Simulation summary

monoclinic hafnium dioxide, B_Hf center by r²SCAN with HSE06 band edges + a polaron self-interaction correction (remark: the host's gap may be too narrow; the carriers probably lie mostly on the host's atoms; this method missed its lab check) → transition level above valence band (0/-1) 1.14 eV, transition level below conduction band (0/-1) 4.54 eV